First-principles data

Crystal & Symmetry & Case & Functional & Remark & D(E) averaged from about 0.2 eV below to about 0.2 eV above E$_F$ [states/eV per atom] \\
\hline
InSbS$_4$ & Cmmm & pressurized to 6 GPa & PBE+D3(BJ) & doubtful & 0.182 \\